Simulation summary

* pair of neutral O and Rb atoms in vacuum, lowest electronic state found, head-on collision, by centre-of-mass energy: scalar-relativistic CCSD(T) (remark: not checked against measurements) distance of closest approach (at 1 eV) 1.594 Å, distance of closest approach (at 3 eV) 1.487 Å, distance of closest approach (at 10 eV) 1.284 Å, distance of closest approach (at 30 eV) 1.073 Å, distance of closest approach (at 100 eV) 0.847 Å, distance of closest approach (at 300 eV) 0.640 Å